First-principles data

[r²SCAN on HSE06 geometries] wurtzite ZnO [P63mc], Ag on Zn's site next to N on O's site, charge -1, spin 1/2, about C3v symmetry, nucleus: Zn with 1 N at 1.92 Å and 3 O at 1.99 to 2.02 Å, 1.92 Å from the atom with the most spin, mean of 3 alike: quadrupole coupling eQVzz/h of ⁶⁷Zn = -18.4 MHz, net spin on the atom (in its Voronoi cell) = 0.014 electrons